## SnSTe (I212121), -3% uniaxial strain along [100], other dimensions held
DD-RSH-CAM+SOC results
calculated minimum direct band gap: 2.051 eV

## Fr6H2BrCl3 (Cm)
DFT (PBEsol) results
calculated minimum direct band gap: 2.615 eV

## SrWO4 (Cmc21)
r2SCANh results
calculated minimum direct band gap: 3.693 eV

## MgCd4Se2Te3 (#160)
B3PW91 results
calculated minimum direct band gap: 1.556 eV

## rock-salt BaO (#225), [001] axis strained by +2.4%, remaining dimensions unchanged
PBEsol+SOC results
calculated minimum direct band gap: 1.817 eV
measured: unstrained BaO (NaCl type, Fm-3m): smallest direct gap = 3.98 eV (single crystal, 2 K, direct gap at X point)

## MgCdZn2O4 (#121)
r2SCAN+D3(BJ) results
calculated minimum direct band gap: 1.312 eV

## InAlPAs (Pmm2)
r2SCANh results
calculated minimum direct band gap: 2.054 eV

## SnSi5 (#119), [110] axis strained by +3.6%, remaining dimensions unchanged
hybrid DFT (HSE06) results
calculated minimum direct band gap: 0.831 eV

## CsKPdC2 (#156)
hybrid DFT (HSE06) results
calculated minimum direct band gap: 2.507 eV

## In4Se3S (#160), +1% (0001) biaxial strain
DD-r2SCANH results
calculated minimum direct band gap: 1.365 eV

## CuInSiTe3Se (#1)
hybrid DFT (HSE06) results
calculated minimum direct band gap: 1.796 eV
orientationally averaged effective hole mass (harmonic average): 0.285 m_0

## Cs2AgCl7 (#139), uniaxial strain ∥ [001]: +0.8%
hybrid DFT (HSE06) results
calculated minimum direct band gap: 1.826 eV

## AgCuAl2Te4 (I-42m)
HISS results
calculated minimum direct band gap: 1.886 eV
orientationally averaged effective hole mass (harmonic average): 0.313 m_0
isotropic shear modulus μ (Hill approximation): 22.64 GPa
aggregate Young's modulus Y (VRH): 59.41 GPa
single-crystal elastic constant C11: 72.86 GPa
single-crystal elastic constant C12: 45.65 GPa

## Sr2CdAsSb (Cmc21)
DD-RSH-CAM results
calculated minimum direct band gap: 1.042 eV

## Ca4TaNbN6 (#5)
HISS results
calculated minimum direct band gap: 2.858 eV
orientationally averaged effective hole mass (harmonic average): 0.823 m_0

## CaZn2SO6 (R-3)
DD-r2SCANH results
calculated minimum direct band gap: 6.199 eV